With LAK on r2SCAN geometries, we obtain for an O atom (bonded to 1 In, 1 Ga and 1 Zn; 2.93 Å from the defect) at an O vacancy holding one H (charge +1; as H on metal; the missing O was bonded to 1 In, 1 Ga and 1 Zn; nearest metals Zn at 1.9 Å, Ga at 2.0 Å, In at 2.2 Å, Ga at 2.6 Å and Ga at 2.9 Å) in amorphous-phase InGaZnO<sub>4</sub> (remark: such values missed their lab check; a learned potential made the glass; the sign means little, as η is near 1) an electric quadrupole coupling constant C_Q of the O-17 nucleus of 4.81 MHz.